Computed values

- In5NP3Sb [Cm, #8]: DFT-PBEsol average DOS within approximately ±0.4 eV of the Fermi level 0.094 states/eV per atom
- Ti3SiN2 [P63/mmc]: DFT-PBEsol average DOS within approximately ±0.4 eV of the Fermi level 0.388 states/eV per atom